DFT results

| Compound | Space group | System | Theory | Remark | Result |
|---|---|---|---|---|---|
| aqueous Si(GeH3)F2-GeH3 + HF2⁻ reaction (Si–Ge cleavage, SiGe cluster model) | - | 3 additional explicit water molecules, 1 M etchant, associative pathway, not the lowest path found | PBE0-D3(BJ)/SMD//B3LYP-D4 | this method missed its lab check; ωB97M-V's barriers for Ge and SiGe are far above those from measured etch rates | free energy of activation ΔG_act (25 °C, max. rise from reactants or any prior minimum) 48.1 kJ mol⁻¹ |
| Au | Fm-3m | hop of a single Re impurity into an adjacent Au vacancy, hop length 2.92 Å, hop vector (0, 0.5, 0.5) in units of the lattice vectors a, b, c | PBEsol | not checked against measurements; sensitive to the k-points; not relaxed in its magnetic state; may depend on the cell's size | migration energy E_m 1.45 eV |
| indium gallium oxide (amorphous, 1 In per 1 Ga) | - | Ga atom (bonded to 4 O; 2.37 Å from the defect) at interstitial H (charge +1; as a hydroxyl; nearest metals Ga at 2.4 Å, In at 2.7 Å, Ga at 2.8 Å, In at 2.9 Å and In at 3.1 Å) | r²SCAN | such values missed their lab check; a learned potential made the glass; includes a lasting rearrangement of the glass | ⁷¹Ga quadrupolar coupling constant C_Q 17.6 MHz; quadrupolar asymmetry parameter η_Q 0.74 |
| amorphous In-Ga-Zn-O (In:Ga:Zn = 1:3:2) | - | O atom (bonded to 2 Ga and 1 Zn; 3.53 Å from the defect) at interstitial H (charge -1; as a hydroxyl; nearest metals Zn at 2.4 Å, In at 2.7 Å, In at 2.8 Å, Ga at 2.8 Å and Ga at 3.0 Å) | LAK on r2SCAN geometries | such values missed their lab check; a learned potential made the glass; it may ionize in a larger cell; metals trap two of the electrons, and in HSE06 such forms are almost never as stable as charge +1; the sign means little, as η is near 1 | ¹⁷O quadrupolar coupling constant C_Q 4.08 MHz |